DFT results

Within HSE06 hybrid DFT, the (100) surface of TiGeO4 [C2/m] (14.0 Å film) is found to have an E_vac − E_CBM of 3.6 eV.